Task: estimate the r2SCAN with semicore states result for a Zn atom (bonded to 4 O at 1.92 to 2.22 Å) in amorphous InGaZnO4 of low density (5.53 g/cm³) (defect-free, quenched sample 2) (remark: such values missed their lab check; a learned potential made the glass).
Answer: quadrupole coupling C_Q of ⁶⁷Zn -27.1 MHz